Calculations on As substituting for Sn in Ti2NbSn (P42/mmc) (1 in 8) with r2SCAN yield a substitution energy of -0.85 eV.

Calculations on As-site Al in ScPd₅As (P4/mmm) (1 of 4 replaced) with HSE06 yield a substitution energy of -0.86 eV.

Calculations on Ni substituting for Co in Y5Co2Pt (Fmmm) (1 in 8) with MACE-MPA-0 (machine-learned potential) yield a substitution energy of -0.29 eV.

Calculations on Hf-site Zr in Hf₂TiTaN (P4/mmm) (1 of 12 replaced) with PBEsol yield a substitution energy of 0.02 eV.